SrPt2In2 (P21/m); HISS+SOC; calculated band gap E_g 0.00 eV
cubic Ti2C (Fd-3m, no. 227), phosphorus dopant on a carbon site, 25% P; BEEF-vdW; DOS within ~0.4 eV of E_F 0.794 states/eV per atom
orthorhombic K2P3 (Fmmm, no. 69), neutral phosphorus self-interstitial, 30-atom cell, P-rich; r2SCAN+D3(BJ)-ATM (remark: doubtful: it includes the strain energy of another functional's geometry); formation energy E_f 1.12 eV
tetragonal BaGa (I4/mmm, no. 139), neutral carbon interstitial defect, 64-atom cell; r2SCAN+SOC; DOS within ~0.4 eV of E_F 0.668 states/eV per atom
CaLa2O2 (I4/mmm), (101) surface, 12.0 Å film; HSE12; workfunction 1.95 eV
tetragonal CaAgAsO4(100) (I-4, no. 82), 5.6 Å film; hybrid DFT (HSE06); calculated band gap E_g 4.28 eV
tetragonal Ti4MoN4 (I4/m, no. 87); DFT (r2SCAN); DOS within ~0.2 eV of E_F 0.295 states/eV per atom
orthorhombic Zr5Ti3Pd2Au2 (Imm2, no. 44); DFT (r2SCAN); E_f -0.43 eV/atom
Mn4CrSe8 (R-3m), Co substituting for Mn (site 1 of 2), 1 in 8; hybrid DFT (HSE06); total magnetic moment per cell 32 μB; largest on-site spin moment 4.448 μB
orthorhombic Hf7TiC2N2 (Pmm2, no. 25); r2SCAN+SOC; DOS within ~0.4 eV of E_F 0.452 states/eV per atom
orthorhombic RuIrO4 (Cmmm, no. 65), neutral carbon interstitial defect, 24-atom cell; OFR2; DOS within ~0.4 eV of E_F 0.446 states/eV per atom
tetragonal Ga2SiSe (I-42d, no. 122); DFT (PBEsol); average volume per atom 23.3 Å3/atom
rhombohedral PtNi6 (R-3, no. 148); PET-OMat-S (machine-learned potential); elastic tensor component C44 73.62 GPa; Poisson's ratio (Hill) 0.318; isotropic aggregate V_P 5.349 km s⁻¹; aggregate shear-wave velocity V_S 2.763 km s⁻¹; θ_D from elastic constants 407.4 K
monoclinic NbWGe4 (C2/m, no. 12); SevenNet-l3i5 (machine-learned potential); E_f -0.07 eV/atom
orthorhombic Pd6Al5(001) (Immm, no. 71), 19.3 Å film; r2SCAN+rVV10+SOC (remark: doubtful: it includes the strain energy of another functional's geometry); E_surf 1.63 J/m^2
ZrF4 (P21/c), (001) surface, 15.3 Å film; MACE-MPA-0 (machine-learned potential); E_surf 0.41 J/m^2
tetragonal BaPd2InAl(100) (P4/nmm, no. 129), 4.6 Å film; WC; workfunction 1.63 eV
monoclinic YNiZn3 (P21/m, no. 11); HSE12s; calculated band gap E_g 0.00 eV
YRhPtSi2 (I-4m2), neutral O interstitial, 25-atom cell; HSEsol; DOS within ~0.4 eV of E_F 0.373 states/eV per atom
rhombohedral ZrTi2Ni9(0001) (R-3m, no. 166), 18.7 Å film; r2SCAN+SOC; E_surf 2.47 J/m^2
cubic GdV4Mn3O12 (Im-3, no. 204), neutral manganese vacancy, 40-atom cell; DFT (PBEsol); DOS within ~0.4 eV of E_F 0.556 states/eV per atom; spin polarization ratio near the Fermi energy 20.55 %; total magnetic moment per cell 46.21 μB; largest on-site spin moment 6.936 μB
Ti2MoGe6 (C222), (001) surface, 20.1 Å film; rMS-RPBEl (remark: doubtful: it includes the strain energy of another functional's geometry); E_surf 1.56 J/m^2
YbPt2B (P6222); hybrid DFT (HSE06); calculated band gap E_g 0.00 eV
tetragonal MgAg2SiTe4 (I-42m, no. 121); mTASK; calculated band gap E_g 1.86 eV